MACE-MPA-0 (machine-learned potential) predicts that L12 FePd₃ has an atomic volume of 14.8 Å^3/atom.